When Al₅Co₅Ga in Imm2 is calculated with OFR2 (remark: doubtful: it includes the strain energy of another functional's geometry), the E_mix (ref. Co₅Ga₆ and Co₅Al₆, both Immm) is -8.375 meV/atom.